Calculated properties

crystal	case	theory	remark	result
perovskite-type BaTiO3 in which yttrium replaces 6 of the barium atoms and aluminum replaces 6 of the titanium atoms in 8 formula units	disorder modeled by one quasirandom supercell at zero stress	r2SCAN+rVV10	not checked against measurements	ΔE vs. 0.25 BaTiO3 (perovskite) + 0.75 YAlO3 (perovskite) 329.6 meV per formula unit
gas-phase dissociation TiH(vinyl)3⁻ (rearranged) → Ti(vinyl)3 + H⁻	-	ωB97M-V//ωB97X-D3(BJ)	not checked against measurements	0 K dissociation energy 2.79 eV
bilayer of WSSe (Se-W-S from the bottom) on WSSe (S-W-Se from the bottom) sliding from AbA BcB to AbA CaC stacking	with -4% biaxial strain applied, stacking notation starts at the bottom, capitals mark anions	rev-vdW-DF2	not checked against measurements; sensitive to the choice of valence shells	interlayer binding energy per unit area 23.21 meV/Å^2; potential energy barrier for sliding one layer over the other 11.96 meV per unit cell; area-normalised energy barrier to interlayer sliding 1.433 meV/Å^2; interlayer shear strength 403 MPa
non-crystalline Ga-Zn oxide of metal composition Ga:Zn = 1:1	12 non-hydroxyl O atoms (those within 4 Å of the defect) at interstitial H (charge +1; as a hydroxyl; nearest metals Ga at 2.4 Å, Zn at 2.4 Å, Ga at 3.0 Å, Zn at 3.1 Å and Zn at 3.5 Å)	DFT (r2SCAN)	not checked against measurements; a learned potential made the glass; without the cell's charged background, about 0.2 eV higher per unit of positive charge	mean initial-state chemical shift in O 1s binding energy with respect to the same sites in the defect-free host 0.05 eV
V_O with 2 La replacing 2 adjacent Hf near the a-HfO2/a-In3GaZn2O8 interface	depth in a-HfO2 = 0.1 Å, relative to interface 1	hybrid DFT (HSE06)	one site in one model; a metastable level; involves a charge at which the stack's own anions bond to each other; this method missed its lab check	(+2/+1) charge transition level above the a-In3GaZn2O8 VBM 1.33 eV
Mo(N(CH3)2)4(NH3)(ads) → Mo(N(CH3)2)4(ads) + NH3(ads) on the Mo/N-terminated β-Mo2N(001) surface	-	harmonic transition-state theory on optB88-vdW//rev-vdW-DF2	the same calculation in rev-vdW-DF2 missed its lab check on barriers; the barrier may be far too high, as the path may not begin at the reactant's lowest pose; no saddle, as the path falls straight to the products; further bonds break past the saddle	lg(k_fwd/s⁻¹) at 200 °C 10.1; lg(k_fwd/s⁻¹) at 300 °C 10.7; lg(k_fwd/s⁻¹) at 400 °C 11.0
TiN(111) with a full NH adlayer extending the nitrogen sublattice	C atom (bonded to 3 H and C; one of 3 alike) of intact adsorbed AlEt3, adsorbate coverage of 1.08 per nm²	PBEsol ΔSCF on r2SCAN+rVV10 geometries	its lab check passed, but had no case like this; an idealized termination; the hole is probably overscreened in this small cell	C 1s BE (vs. E_F, one-point calibration to experiment) 285.03 eV
gaseous Co(OAc)3	name: tris(acetato)cobalt	binary-encounter-Bethe (BEB) theory on Hartree-Fock orbitals with an ωB97M-V threshold	not checked against measurements; its ionization threshold is unsure	electron collisional ionisation rate coefficient in a Maxwellian plasma with kT_e = 2 eV 1.6e-16 m³/s; electron collisional ionisation rate coefficient in a Maxwellian plasma with kT_e = 3 eV 1.8e-15 m³/s; electron collisional ionisation rate coefficient in a Maxwellian plasma with kT_e = 5 eV 1.6e-14 m³/s; electron collisional ionisation rate coefficient in a Maxwellian plasma with kT_e = 10 eV 1.1e-13 m³/s
bilayer of GaSe-type Ga2SSe (S-Ga-Ga-Se from the bottom) on PtSe2 in AbC AbbA stacking	site order bottom to top, uppercase = anion, coherently strained layers	rev-vdW-DF2 with spin-orbit coupling	not checked against measurements	valence band maximum with respect to the top-side vacuum level, at 0.24 of the Γ→K distance -5.205 eV; contribution of layer 1 from the bottom to the valence band maximum 80 %; contribution of layer 2 from the bottom to the valence band maximum 20 %; conduction-band minimum E_CBM at fractional position 0.48 along Γ→M, with the vacuum level above set to zero -4.118 eV; layer 1 character of the conduction-band minimum (bottom layer = 1) 94 %; layer 2 character of the conduction-band minimum (bottom layer = 1) 6 %
reaction Ru(CH2CHCHCH2)(PhEt)* → Ru(PhEt)* + CH2CHCHCH2* on Ru(0001) precovered with 7.5 CO per nm²	1.59 nm² cell, PhEt: ethylbenzene	harmonic transition-state theory on r2SCAN+rVV10//rev-vdW-DF2	the same calculation in rev-vdW-DF2 missed its lab check on clean surfaces' barriers; an adsorbate's ring lies on the surface, and has nearly left its metal; an adsorbed state may be short-lived; a lower path may have been missed; only an estimate, as no saddle converged; may be too fast, as any rise to the separated fragments isn't counted	lg(k_fwd/s⁻¹) at 200 °C -7.5; lg(k_fwd/s⁻¹) at 300 °C -3.1; lg(k_fwd/s⁻¹) at 400 °C 0.0
the reaction WO2Cl2* + Si* → WO2Cl* + SiCl* on Si-terminated tetragonal WSi2(112) precovered with 12.9 O per nm²	1.24 nm² cell	harmonic transition-state theory on rev-vdW-DF2	this method missed its lab check on clean surfaces' barriers; the surface itself rearranges; the layer rearranges into a higher form than its reference, and a lower one may exist; an adsorbed state may be short-lived; the barrier may be far too high, as the path may not begin at the reactant's lowest pose; may include a further rebuilding of the surface; only an estimate, as no saddle converged	log10 of the reverse rate coefficient in s⁻¹ per surface site at 300 °C, for unit coverages of the reacting species -25.0
planar-constrained hexagonal h-AlN with 8.33% of the cations replaced by Zn and 8.33% by Zr	wz (0001) in-plane lattice, ε_∥ = +1%, 1 SQS, Al40Zn4Zr4N48	r2SCAN+rVV10	not checked against measurements	a 3.196 Å; c-axis length 4.486 Å